Computed values

Ga3AsSb2 (P3m1), (11-20) surface, 4.2 Å film; PBE; electron affinity 3.59 eV